Computed values

Q: What does PET-OMAD-S (machine-learned potential) give for ZrTa5C6 [P2/m, #10] ((001) plane strained biaxially by -3%, remaining dimensions unchanged)?
A: The energy difference ΔE with respect to the unstrained lattice is 43.96 meV atom⁻¹ and the mean in-plane stress σ∥ (positive = tensile) is -22.23 GPa.

Q: What does PET-OMat-S (machine-learned potential) give for Nb3W2Mo2 [Fmm2, #42] (+2.25% isotropic strain within the (001) plane)?
A: The energy difference ΔE with respect to the unstrained lattice is 15.61 meV atom⁻¹ and the mean in-plane stress σ∥ (positive = tensile) is 6.201 GPa.

Q: What does EAM (force field) give for Pt2AuAg [P2/m, #10] (+1.8% shear deformation between [010] and [001])?
A: The energy difference ΔE with respect to the unstrained lattice is 0.829 meV atom⁻¹ and the τ is 0.947 GPa.

Task: estimate the Stillinger-Weber (force field) result for HgZnSSe [R3m, #160] ((0001) plane strained biaxially by +3%, remaining dimensions unchanged).
Answer: energy difference ΔE with respect to the unstrained lattice 20.41 meV atom⁻¹ and mean in-plane stress σ∥ (positive = tensile) 4.413 GPa

Q: What does PET-OMAD-S+D3(BJ) (machine-learned potential) give for NaLiNb2O6 [R3] (+2% uniaxial strain along [0001])?
A: The energy difference ΔE with respect to the unstrained lattice is 2.375 meV atom⁻¹ and the uniaxial stress (+ tensile, − compressive) is 3.341 GPa.

Q: What does GGA-PBEsol give for cubic CsPbBr3 [Pm-3m] (+5.4% shear strain between [001] and [110])?
A: The energy difference ΔE with respect to the unstrained lattice is 1.473 meV atom⁻¹ and the τ is 0.216 GPa.

Task: estimate the MACE-MPA-0 (machine-learned potential) result for Sc2InN3 [P4/mmm, #123] ([001] axis strained by +4.5%, remaining dimensions unchanged).
Answer: energy difference ΔE with respect to the unstrained lattice 19.75 meV atom⁻¹ and uniaxial stress (+ tensile, − compressive) 10.36 GPa

Task: estimate the DFT-LDA result for GaAlSb2 [P3m1, #156] ((11-20) plane strained biaxially by -4.5%, remaining dimensions unchanged).
Answer: energy difference ΔE with respect to the unstrained lattice 53.91 meV atom⁻¹ and mean in-plane stress σ∥ (positive = tensile) -7.403 GPa

Q: What does MACE-MPA-0 (machine-learned potential) give for In2AlP2Sb [Imm2, #44] (-2% isotropic strain within the (001) plane)?
A: The energy difference ΔE with respect to the unstrained lattice is 5.246 meV atom⁻¹ and the mean in-plane stress σ∥ (positive = tensile) is -1.572 GPa.

Q: What does PET-MAD-S 1.6 (machine-learned potential) give for rock-salt calcium monotelluride ([001] axis strained by +2%, remaining dimensions unchanged)?
A: The energy difference ΔE with respect to the unstrained lattice is 3.372 meV atom⁻¹ and the uniaxial stress (+ tensile, − compressive) is 1.588 GPa.

Q: What does rSCAN give for layered alpha-lithium aluminium oxide ((0001) plane strained biaxially by +2.4%, remaining dimensions unchanged)?
A: The energy difference ΔE with respect to the unstrained lattice is 13.89 meV atom⁻¹ and the mean in-plane stress σ∥ (positive = tensile) is 11.82 GPa.

Task: estimate the MACE-MPA-0 (machine-learned potential) result for InGa3Al2N6 [Cm, #8] (uniaxially strained by +1% along [100]).
Answer: energy difference ΔE with respect to the unstrained lattice 0.936 meV atom⁻¹ and uniaxial stress (+ tensile, − compressive) 2.501 GPa

Task: estimate the GGA-PBEsol result for Al5PAs4 [I-4] (-1.5% biaxial strain in the (001) plane).
Answer: energy difference ΔE with respect to the unstrained lattice 3.667 meV atom⁻¹ and mean in-plane stress σ∥ (positive = tensile) -1.743 GPa

Task: estimate the PET-OMAD-S+D3(BJ) (machine-learned potential) result for Cd2Hg2Cl3I5 [Pmm2] (+3% biaxial strain in the (001) plane) (remark: doubtful: it relaxed to a cell whose proportions differ from the given one's by over 8%).
Answer: energy difference ΔE with respect to the unstrained lattice 1.923 meV atom⁻¹ and mean in-plane stress σ∥ (positive = tensile) 0.351 GPa

Q: What does EAM (force field) give for AlW3Mo4 [P2, #3] (+2.4% shear deformation between [010] and [100])?
A: The energy difference ΔE with respect to the unstrained lattice is 2.922 meV atom⁻¹ and the τ is 2.428 GPa.

Q: What does PET-OMAD-S (machine-learned potential) give for CsCl-type LaZn [Pm-3m] (-2% biaxial strain in the (111) plane)?
A: The energy difference ΔE with respect to the unstrained lattice is 6.411 meV atom⁻¹ and the mean in-plane stress σ∥ (positive = tensile) is -2.113 GPa.